When the point defect Ni_i in quartz-type germanium oxide is calculated with HSE06 (remark: a lower state may be missing; this method missed its lab check), the highest stable charge state is 2 e and the lowest value of q among the stable charge states is 0.00 e.
When the Cl-for-O substitution in amorphous Ga-Zn oxide with 2 Ga to every 1 Zn (O site, first coordination shell in the undefected structure: 2 Ga (1.83, 1.84 Å) + 1 Zn (2.02 Å)) is calculated with HSE06 (remark: a learned potential made the glass; not checked against measurements; one site in one model; one of its charges may have a lower form; includes a lasting rearrangement of the glass), the transition level (+/−) below E_c is -0.16 eV.
When the reaction O-AlMe2* + Me2NNH2 → O-AlMe(NHNMe2)* + CH4 (co-reactant's ligand exchange; following O-H* + AlMe3 → O-AlMe2* + CH4; the grafted Al is bonded to one O and one OH of the surface) on SiO2(101) (α-cristobalite, 4.9 single silanols/nm²) (computational cell spanning 1.63 nm^2) is calculated with r²SCAN+rVV10, the position of the slab's highest filled level on the vacuum scale prior to the reaction step is -6.67 eV, the position of the initial slab's lowest empty electronic state relative to E_vac is -1.56 eV and the change in outward dipole moment per cell from the initial surface to the transition state is 0.81 e Å.
We ran DD-RSH-CAM on the point defect Ar_i in cubic calcium fluoride and found that its r_min(Ar–F), charge state q = 0 is 2.51 angstrom.
We ran HSE06 on r²SCAN geometries on an O atom (bonded to 1 In and 3 Zn; 3.73 Å from the defect) at interstitial H (charge +1; as a hydroxyl; nearest metals Zn at 2.3 Å, Zn at 2.3 Å, Zn at 2.6 Å, Zn at 2.9 Å and In at 3.0 Å) in amorphous In-Zn mixed oxide with a molar In-to-Zn ratio of 1:1 (remark: such values missed their lab check; a learned potential made the glass) and found that its ¹⁷O quadrupole coupling constant (C_Q) is 2.29 MHz.
When Ni(cyclo[CCHCHCHCH])(NO) adsorbed on Al-terminated Ni2Al3(10-11) is calculated with rev-vdW-DF2 (remark: some starts fell apart, so it may be short-lived), the minimum bond length from adsorbed-species nickel to surface aluminum is 2.29 angstrom, the minimum bond length from adsorbed-species carbon to surface aluminum is 2.01 angstrom, the minimum bond length from adsorbed-species nitrogen to surface aluminum is 1.97 angstrom, the minimum bond length from adsorbed-species oxygen to surface aluminum is 1.77 angstrom, the longest Ni-C bond length in the adsorbate is 2.21 angstrom and the longest C-C bond length in the adsorbate is 1.45 angstrom.
We ran optB86b-vdW on r²SCAN geometries on V migration by the vacancy mechanism in Re in P63/mmc (on Re's site, paired with a vacancy of Re) (remark: not checked against measurements) and found that its migration barrier in all three dimensions is 1.53 eV, its maximum saddle-point energy of the dopant-moving jumps, with the lowest dopant–vacancy pair as zero is 0.71 eV and its vacancy–solute binding energy, positive for attraction is 0.12 eV.
When vacancy-assisted Sc migration in zirconium monocarbide (ZrC) in Fm-3m, no. 225 (on the Zr sublattice, in a pair with one Zr vacancy) is calculated with optB86b-vdW on r²SCAN geometries (remark: not checked against measurements; a lower path may be missing; activation energies built on it missed their lab check), the migration barrier in all three dimensions is 5.40 eV and the maximum saddle-point energy of the dopant-moving jumps, with the lowest dopant–vacancy pair as zero is 4.19 eV.